Calculated properties

Calculations on ordered Cd0.75Hg0.25Te (space group P-43m, No. 215) with PBE+D3(BJ) yield a ΔE_mix vs. F-43m HgTe and F-43m CdTe of -0.486 meV per atom.
Calculations on ordered Cd0.25Hg0.75Te (space group P-43m, No. 215) with revTPSS yield a ΔE_mix vs. F-43m HgTe and F-43m CdTe of 3.532 meV per atom.